DFT results

dried amorphous SiO2 surface exposing strained Si sites (free OH density 1.4 nm⁻²), MoOCl4 adsorbed, 10 Pa gas pressure, 1.45 nm² cell by transition-state theory on optB88-vdW//r2SCAN+rVV10 (remark: not checked against measurements; one patch of a glass that a learned potential made; the slab has a lower form) → log10 of the equilibrium fractional coverage by the intact molecule, ignoring reactions (250 °C) -5.8
bare Ru(0001), methoxo(methyl)bis(methylcyclopentadienyl)hafnium adsorbed on a full inhibitor layer of 3-hexyne (bound by hexyne → C6H9* + ½ H2; 3.2 per nm²), 1.57 nm² cell, gas at 10 Pa by transition-state theory on optB88-vdW//r2SCAN+rVV10 (remark: not checked against measurements; with estimated vibrations) → log10 of the equilibrium fractional coverage by the intact molecule, ignoring reactions (250 °C) -6.8
amorphous Si3N4 film surface with NH2 and NH site densities of 4.3 and 4.3 nm⁻², respectively, bis(ethylbenzene)molybdenum adsorbed on a full inhibitor layer of butanal (bound by butanal → C4H8O*; 0.9 per nm²), 10 Pa gas pressure, 1.16 nm² cell by transition-state theory on rev-vdW-DF2//r2SCAN+rVV10 (remark: not checked against measurements; crowded by its periodic images; one patch of a glass that a learned potential made; the slab has a lower form; with estimated vibrations) → log10 of the equilibrium fractional coverage by the intact molecule, ignoring reactions (250 °C) -6.4
amorphous HfO2 surface with an OH density of 6.7 nm⁻², (cyclopentadienyl)tris(dimethylamido)hafnium adsorbed on a full inhibitor layer of butylphosphonic acid (bound by BuPO3H2 + OH* → PC4H10O3* + H2O; 3.3 per nm²), 10 Pa gas pressure, 1.19 nm² cell by transition-state theory on rev-vdW-DF2//r2SCAN+rVV10 (remark: not checked against measurements; one patch of a glass that a learned potential made; with estimated vibrations) → log10 of the equilibrium fractional coverage by the intact molecule, ignoring reactions (250 °C) -8.6
amorphous Al2O3 surface with an OH density of 7.2 nm⁻², MoF6 adsorbed on a full inhibitor layer of acetic acid (bound by AcOH + OH* → C2H3O2* + H2O; 5.4 per nm²), 10 Pa gas pressure, 1.11 nm² cell by transition-state theory on rev-vdW-DF2//r2SCAN+rVV10 (remark: not checked against measurements; one patch of a glass that a learned potential made; the reference layer relaxed to a lower form; the slab has a lower form; with estimated vibrations) → log10 of the equilibrium fractional coverage by the intact molecule, ignoring reactions (400 °C) -12.9
bare tungsten(110), HfCl4 adsorbed on a full inhibitor layer of tris(dimethylamino)(methyl)silane (bound by SiMe(NMe2)3 → SiC5H15N2* + C2H6N*; 1.3 per nm²), 10 Pa gas pressure, 1.48 nm² cell by transition-state theory on optB88-vdW//r2SCAN+rVV10 (remark: not checked against measurements; with estimated vibrations) → log10 of the equilibrium fractional coverage by the intact molecule, ignoring reactions (250 °C) -7.9
bare copper(111), (cyclopentadienyl)tris(dimethylamido)hafnium adsorbed on a full inhibitor layer of 3-hexyne (bound by hexyne → C6H9* + ½ H2; 2.7 per nm²), less one molecule per cell,, 10 Pa gas pressure, 1.48 nm² cell by transition-state theory on optB88-vdW//r2SCAN+rVV10 (remark: not checked against measurements; with estimated vibrations) → log10 of the equilibrium fractional coverage by the intact molecule, ignoring reactions (250 °C) -4.7
pristine (100) surface of TiN, TiCl4 adsorbed on a full inhibitor layer of bis(dimethylamino)dimethylsilane (bound by SiMe2(NMe2)2 → SiC4H12N* + C2H6N*; 1.1 per nm²), 10 Pa gas pressure, 1.78 nm² cell by transition-state theory on optB88-vdW//r2SCAN+rVV10 (remark: not checked against measurements; with estimated vibrations) → log10 of the equilibrium fractional coverage by the intact molecule, ignoring reactions (250 °C) 0.0